First-principles data

V_{N}–Mn_{Ga} in α-GaN (charge +3, spin 2, about Cs symmetry, nucleus: Ga with 4 N at 1.92 to 1.99 Å, 3.13 Å from the atom with the most spin, mean of 2 alike) was studied in r²SCAN on HSE06 geometries (remark: the isotropic part lacks core polarization; in a test radical the isotropic part was over 25% off the all-electron value), where its ⁶⁹Ga isotropic hyperfine coupling equals 10.7 MHz and its anisotropic part (A∥ − a_iso)/2 of the ⁶⁹Ga hyperfine interaction equals 0.67 MHz.